Calculated properties

We ran binary-encounter-Bethe (BEB) theory on Hartree-Fock orbitals with an ωB97M-V threshold on gaseous HfCp(NH2) (name: amido(cyclopentadienyl)hafnium) (remark: not checked against measurements; Hartree-Fock's electronic state may differ from DFT's; spin-contaminated) and found that its peak total electron-impact ionization cross section is 19.2 Å² and its electron energy at the peak of the ionization cross section is 67 eV. We ran binary-encounter-Bethe (BEB) theory on Hartree-Fock orbitals with an ωB97M-V threshold on gaseous Ru(CO)2(PF3) (name: dicarbonyl(trifluorophosphine)ruthenium) (remark: not checked against measurements; Hartree-Fock's electronic state may differ from DFT's) and found that its peak total electron-impact ionization cross section is 15.6 Å² and its electron energy at the peak of the ionization cross section is 96 eV. When gaseous TeHBr (name: bromohydridotellurium) is calculated with binary-encounter-Bethe (BEB) theory on Hartree-Fock orbitals with an ωB97M-V threshold (remark: not checked against measurements), the peak total electron-impact ionization cross section is 9.66 Å² and the electron energy at the peak of the ionization cross section is 56 eV. When gaseous ZnHI (name: hydridoiodozinc) is calculated with binary-encounter-Bethe (BEB) theory on Hartree-Fock orbitals with an ωB97M-V threshold (remark: not checked against measurements), the peak total electron-impact ionization cross section is 8.71 Å² and the electron energy at the peak of the ionization cross section is 57 eV. When gaseous AlH2(NEt2) (name: (diethylamido)dihydridoaluminium) is calculated with binary-encounter-Bethe (BEB) theory on Hartree-Fock orbitals with an ωB97M-V threshold (remark: not checked against measurements), the peak total electron-impact ionization cross section is 16.6 Å² and the electron energy at the peak of the ionization cross section is 72 eV. When gaseous Si(OMe)(OEt) (name: ethoxo(methoxo)silicon) is calculated with binary-encounter-Bethe (BEB) theory on Hartree-Fock orbitals with an ωB97M-V threshold (remark: not checked against measurements), the peak total electron-impact ionization cross section is 13.8 Å² and the electron energy at the peak of the ionization cross section is 79 eV. When gaseous Se(NH2) (name: amidoselenium) is calculated with binary-encounter-Bethe (BEB) theory on Hartree-Fock orbitals with an ωB97M-V threshold (remark: not checked against measurements; its ionization threshold is unsure), the peak total electron-impact ionization cross section is 6.88 Å² and the electron energy at the peak of the ionization cross section is 64 eV. We ran binary-encounter-Bethe (BEB) theory on Hartree-Fock orbitals with an ωB97M-V threshold on gaseous Sb(CF3)Cl2 (name: dichloro(trifluoromethyl)antimony) (remark: not checked against measurements) and found that its peak total electron-impact ionization cross section is 13.3 Å² and its electron energy at the peak of the ionization cross section is 84 eV. We ran binary-encounter-Bethe (BEB) theory on Hartree-Fock orbitals with an ωB97M-V threshold on gaseous Zr(OEt)2 (name: diethoxozirconium) (remark: not checked against measurements; Hartree-Fock's electronic state may differ from DFT's; a ground state's spin is unsure; spin-contaminated) and found that its peak total electron-impact ionization cross section is 19.1 Å² and its electron energy at the peak of the ionization cross section is 74 eV. When gaseous Ir(hfac)(cod) (name: (1,5-cyclooctadiene)(hexafluoroacetylacetonato)iridium) is calculated with binary-encounter-Bethe (BEB) theory on Hartree-Fock orbitals with an ωB97M-V threshold (remark: not checked against measurements; Hartree-Fock's electronic state may differ from DFT's), the peak total electron-impact ionization cross section is 39.0 Å² and the electron energy at the peak of the ionization cross section is 90 eV. We ran binary-encounter-Bethe (BEB) theory on Hartree-Fock orbitals with an ωB97M-V threshold on gaseous GeH3Br (name: bromogermane) (remark: not checked against measurements) and found that its peak total electron-impact ionization cross section is 8.83 Å² and its electron energy at the peak of the ionization cross section is 60 eV. We ran binary-encounter-Bethe (BEB) theory on Hartree-Fock orbitals with an ωB97M-V threshold on gaseous FeOBr2 (name: dibromooxoiron) (remark: not checked against measurements; its ionization threshold is unsure; Hartree-Fock's electronic state may differ from DFT's) and found that its peak total electron-impact ionization cross section is 11.2 Å² and its electron energy at the peak of the ionization cross section is 71 eV. We ran binary-encounter-Bethe (BEB) theory on Hartree-Fock orbitals with an ωB97M-V threshold on gaseous Me-amd (name: the neutral radical of the N,N'-dimethylacetamidinato ligand) and found that its peak total electron-impact ionization cross section is 13.5 Å². When gaseous In(OAc)2 (name: bis(acetato)indium) is calculated with binary-encounter-Bethe (BEB) theory on Hartree-Fock orbitals with an ωB97M-V threshold (remark: not checked against measurements), the peak total electron-impact ionization cross section is 16.9 Å² and the electron energy at the peak of the ionization cross section is 92 eV. When gaseous GeClI (name: chloroiodogermylene) is calculated with binary-encounter-Bethe (BEB) theory on Hartree-Fock orbitals with an ωB97M-V threshold (remark: not checked against measurements), the peak total electron-impact ionization cross section is 12.0 Å² and the electron energy at the peak of the ionization cross section is 57 eV. We ran binary-encounter-Bethe (BEB) theory on Hartree-Fock orbitals with an ωB97M-V threshold on gaseous Al(CH2SiMe3)Cl2 (name: dichloro(trimethylsilylmethyl)aluminium) (remark: not checked against measurements) and found that its peak total electron-impact ionization cross section is 22.7 Å² and its electron energy at the peak of the ionization cross section is 70 eV.